Compound & Symmetry & Case & Method & Result \\
\hline
Te$_{4}$S$_{5}$ & C2, no. 5 & H$_{\mathrm{i}}$ & the study of a defect (r2SCAN+rVV10, against HSE06's band edges) & defect's formation energy in mid-gap, under the growth that favours it 1.21 eV \\
Al$_{7}$P$_{5}$Se$_{3}$ & P3m1, no. 156 & Si$_{\mathrm{P}}$ & the study of a defect (r2SCAN+rVV10, against HSE06's band edges) & defect's formation energy in mid-gap, under the growth that favours it 0.99 eV \\
HfOSe & P2$_{1}$3, no. 198 & As$_{\mathrm{Se}}$ & the study of a defect (r2SCAN, against HSE06's band edges, with one trapped carrier's self-interaction removed) & defect's formation energy in mid-gap, under the growth that favours it 0.79 eV \\
Ba$_{2}$CaSnTe$_{4}$ & Ama2, no. 40 & H$_{\mathrm{i}}$ & the study of a defect (r2SCAN, against HSE06's band edges) & defect's formation energy in mid-gap, under the growth that favours it 1.41 eV \\
lanthanum beryllate & C2/c, no. 15 & H$_{\mathrm{i}}$ & the study of a defect (r2SCAN, against HSE06's band edges) & defect's formation energy in mid-gap, under the growth that favours it 0.77 eV \\
MgBe3Te4 & Pmn21 & Cu on Be's site & the study of a defect (r2SCAN, against HSE06's band edges, with one trapped carrier's self-interaction removed) & defect's formation energy in mid-gap, under the growth that favours it -0.41 eV \\
YAgBr$_{4}$ & Cmmm, no. 65 & Ca$_{\mathrm{Y}}$ & the study of a defect (r2SCAN, against HSE06's band edges) & defect's formation energy in mid-gap, under the growth that favours it -0.22 eV \\
Ga4As2O9 & Pbam & N on O's site & the study of a defect (r2SCAN, against HSE06's band edges, with one trapped carrier's self-interaction removed) & defect's formation energy in mid-gap, under the growth that favours it 2.33 eV \\
LT-TiPtGe & - & H$_{\mathrm{i}}$ & the study of a defect (r2SCAN+rVV10, against HSE06's band edges) & defect's formation energy in mid-gap, under the growth that favours it 1.91 eV \\
Ca3(BO3)P & P63/mmc & N on O's site & the study of a defect (r2SCAN, against HSE06's band edges, with one trapped carrier's self-interaction removed) & defect's formation energy in mid-gap, under the growth that favours it 1.66 eV \\
InAlSb2 & I-42d & interstitial H & the study of a defect (r2SCAN, against HSE06's band edges) & defect's formation energy in mid-gap, under the growth that favours it 1.90 eV \\
Li$_{2}$Be$_{2}$O$_{3}$ & P4$_{3}$2$_{1}$2, no. 96 & V$_{\mathrm{O}}$ & the study of a defect (r2SCAN, against HSE06's band edges) & defect's formation energy in mid-gap, under the growth that favours it 0.95 eV \\
cadmium gallate spinel & - & H$_{\mathrm{i}}$ & the study of a defect (r2SCAN, against HSE06's band edges) & defect's formation energy in mid-gap, under the growth that favours it 0.29 eV \\
BaAg$_{2}$SiSe$_{4}$ & P3$_{1}$21, no. 152 & H$_{\mathrm{i}}$ & the study of a defect (r2SCAN+rVV10, against HSE06's band edges) & defect's formation energy in mid-gap, under the growth that favours it 0.95 eV \\
Sc2Si2O7 & P43212 & interstitial F & the study of a defect (r2SCAN, against HSE06's band edges) & defect's formation energy in mid-gap, under the growth that favours it 2.11 eV; mid-gap cost of interstitial F from its element -0.95 eV \\
CuMgPS$_{4}$ & I$\bar{4}$, no. 82 & Ni$_{\mathrm{Cu}}$ & the study of a defect (r2SCAN, against HSE06's band edges) & defect's formation energy in mid-gap, under the growth that favours it 1.10 eV \\
HgBe$_{7}$Te$_{8}$ & C2, no. 5 & H$_{\mathrm{i}}$ & the study of a defect (r2SCAN, against HSE06's band edges) & defect's formation energy in mid-gap, under the growth that favours it 1.68 eV \\
Tl$_{4}$HfS$_{4}$ & P$\bar{1}$, no. 2 & P$_{\mathrm{S}}$ & the study of a defect (r2SCAN+rVV10, against HSE06's band edges) & defect's formation energy in mid-gap, under the growth that favours it 0.85 eV \\
ScInTe$_{3}$ & Pnma, no. 62 & H$_{\mathrm{i}}$ & the study of a defect (r2SCAN, against HSE06's band edges) & defect's formation energy in mid-gap, under the growth that favours it 1.86 eV \\
SrAl2Te4 & I422 & Rb on Sr's site & the study of a defect (r2SCAN, against HSE06's band edges) & defect's formation energy in mid-gap, under the growth that favours it 0.01 eV \\
CaLaAgHgO$_{4}$ & P2/m, no. 10 & Na$_{\mathrm{Ca}}$ & the study of a defect (r2SCAN, against HSE06's band edges) & defect's formation energy in mid-gap, under the growth that favours it 0.07 eV \\
Rb$_{3}$In$_{4}$I$_{7}$ & R3, no. 146 & H$_{\mathrm{i}}$ & the study of a defect (r2SCAN, against HSE06's band edges) & defect's formation energy in mid-gap, under the growth that favours it 1.48 eV; formation energy of interstitial H⁺ at the valence-band top 0.57 eV \\
GaSI & Pca2$_{1}$, no. 29 & P$_{\mathrm{S}}$ & the study of a defect (r2SCAN+rVV10, against HSE06's band edges) & defect's formation energy in mid-gap, under the growth that favours it 0.60 eV \\
TlDy$_{4}$In$_{3}$Se$_{8}$ & R$\bar{3}$m, no. 166 & H$_{\mathrm{i}}$ & the study of a defect (r2SCAN+rVV10, against HSE06's band edges) & defect's formation energy in mid-gap, under the growth that favours it 1.02 eV; formation energy of interstitial H⁺ at the valence-band top 2.09 eV \\
Cu$_{2}$MgSiSe$_{3}$S & Cm, no. 8 & As$_{\mathrm{Se}}$ & the study of a defect (r2SCAN, against HSE06's band edges, with one trapped carrier's self-interaction removed) & defect's formation energy in mid-gap, under the growth that favours it 0.80 eV \\
Mg$_{18}$GeSe$_{6}$S$_{13}$ & R$\bar{3}$, no. 148 & P$_{\mathrm{S}}$ & the study of a defect (r2SCAN+rVV10, against HSE06's band edges, with one trapped carrier's self-interaction removed) & defect's formation energy in mid-gap, under the growth that favours it 1.16 eV \\
Be$_{2}$SeS & I$\bar{4}$2d, no. 122 & Li$_{\mathrm{Be}}$ & the study of a defect (r2SCAN, against HSE06's band edges, with one trapped carrier's self-interaction removed) & defect's formation energy in mid-gap, under the growth that favours it 0.34 eV \\
YCu$_{2}$ScTe$_{2}$Se$_{2}$ & P2$_{1}$/m, no. 11 & H$_{\mathrm{i}}$ & the study of a defect (r2SCAN, against HSE06's band edges) & defect's formation energy in mid-gap, under the growth that favours it 1.58 eV \\
magnesium metaborate & P2$_{1}$, no. 4 & N$_{\mathrm{O}}$ & the study of a defect (r2SCAN, against HSE06's band edges) & defect's formation energy in mid-gap, under the growth that favours it 1.21 eV \\
SrCuZnGaS$_{4}$ & Cc, no. 9 & P$_{\mathrm{S}}$ & the study of a defect (r2SCAN, against HSE06's band edges) & defect's formation energy in mid-gap, under the growth that favours it 1.16 eV \\
CuMg$_{4}$Zn$_{12}$Be$_{2}$AlTe$_{20}$ & I$\bar{4}$, no. 82 & Li$_{\mathrm{Zn}}$ & the study of a defect (r2SCAN, against HSE06's band edges, with one trapped carrier's self-interaction removed) & defect's formation energy in mid-gap, under the growth that favours it -0.16 eV \\
SrNdGaO4 & P21/c & Si on Ga's site & the study of a defect (r2SCAN, against HSE06's band edges, with one trapped carrier's self-interaction removed) & defect's formation energy in mid-gap, under the growth that favours it -0.05 eV \\